DFT results

Formula; Functional; Remark; Conduction band offset E_c(film) − E_c(substrate) [eV]
film of trigonal GeO2 (10-11) on ZrGeO4 (001); r²SCAN+rVV10 with HSE06 band edges; this method missed its lab check; -0.18
C2221 Y3TaO7(010) on I4/mmm CaO2(001); r²SCAN+rVV10 with HSE06 band edges; this method missed its lab check; 0.27
film of Pb2ZrTiO6 (100) [perovskite (110)] on InBr (110); r²SCAN+rVV10 with HSE06 band edges; this method missed its lab check; -0.57
film of CsPbCl3 (100) on SrBi2Ta2O9 (100); r²SCAN+rVV10 with HSE06 band edges; this method missed its lab check; 0.04
R-3m Bi2Te2Se(0001) on I41/amd GdVO4(100); r²SCAN+rVV10 with HSE06 band edges; "4f levels left out; this method missed its lab check"; -1.10
I4/mmm Bi2O2Se(103) on Cmc21 Sr2Nb2O7(010); r²SCAN+rVV10 with HSE06 band edges; this method missed its lab check; -0.87
F-43m SiGe(110) on F-43m ZnS(110); hybrid DFT (HSE06); not checked against measurements; -0.22
film of Si (111) on MgMoO4 (110); r²SCAN+rVV10 with HSE06 band edges; this method missed its lab check; 0.01
Fm-3m Li2O(111) on R-3m Bi2GeTe4(0001); r²SCAN+rVV10 with HSE06 band edges; this method missed its lab check; 6.08
film of NaErS2 (0001) on PbSe (111); r²SCAN+rVV10 with HSE06 band edges; "4f levels left out; this method missed its lab check"; 1.74
film of Ba3P2O8 (0001) on BiOBr (001); r²SCAN+rVV10 with HSE06 band edges; this method missed its lab check; 6.67
film of GaSb (110) on PdSe2 (001); r²SCAN+rVV10 with HSE06 band edges; -; 0.26
Fm-3m PbS(111) on P63/mmc Mg3BN3(10-10); r²SCAN+rVV10 with HSE06 band edges; this method missed its lab check; -1.52
film of BaMg2Bi2 (0001) on Rb2Se (111); r²SCAN+rVV10 with HSE06 band edges; this method missed its lab check; -0.08
film of KBiS2 (11-20) on SrTiO3 (100); r²SCAN+rVV10 with HSE06 band edges; this method missed its lab check; -0.49
R-3 Ba2BiSbO6(0001) on Fm-3m Na2S(111); r²SCAN+rVV10 with HSE06 band edges; this method missed its lab check; -0.45
film of Bi2Te2Se (0001) on MoO3 (100); r²SCAN+rVV10 with HSE06 band edges; this method missed its lab check; 0.02
film of PbTe (100) on hexagonal CdSe (11-20); r²SCAN+rVV10 with HSE06 band edges; this method missed its lab check; -0.23
film of Bi2SiO5 (100) on InGa3N4 (010) [wurtzite (11-20)]; r²SCAN+rVV10 with HSE06 band edges; this method missed its lab check; 0.57
film of InP (110) on Bi2O2Se (103); r²SCAN+rVV10 with HSE06 band edges; -; 0.70
film of Ca2Nb2O7 (110) on PbS (110); r²SCAN+rVV10 with HSE06 band edges; this method missed its lab check; 0.17
film of rhombohedral BaTiO3 (11-20) on PbS (100); r²SCAN+rVV10 with HSE06 band edges; this method missed its lab check; 0.85
film of Ba3Nb2O8 (0001) on PbS (100); r²SCAN+rVV10 with HSE06 band edges; this method missed its lab check; 2.78
F-43m ZnS(110) on R-3m Bi2Te2Se(0001); r²SCAN+rVV10 with HSE06 band edges; this method missed its lab check; 2.09